Calculated properties

With r2SCAN+rVV10, we obtain for CrP2Se6 (R3, rhombohedral) ((0001) in-plane biaxial strain of +1.5%) a mean atomic volume of 24.8 Å³ per atom.